Computed values

an O vacancy near the interface of monoclinic HfO$_{2}$(001) on amorphous SiO$_{2}$ (0.5 Å into the monoclinic HfO2 from interface 2, at a site bonded to 2 Hf + 1 Si) was studied in DFT-r2SCAN (remark: one site in one model; one charge is only metastable; the same calculation in HSE06 missed its lab check), where its transition level above valence band of monoclinic HfO2 (-1/-2) equals 4.96 eV.